DFT results

α-cristobalite SiO2(101) with 4.9 single silanols per nm², band of the symmetric N-C stretch of CH3 bonded to N (mixed with the rock of CH3 bonded to N; one mode per cell) at the reacting site after the step O-Hf(C5H5)(NMe2)2* → O-HfH(C5H5)(NMe2)* + MeN=CH2 (earlier: HfCp(NMe2)3 binds at O-H and loses NMe2 as HNMe2), 1.6 nm² cell
functional: DFT (PBEsol)
remark: the product may have lower forms
average length of the bonds undergoing the stretching vibration: 1.451 angstrom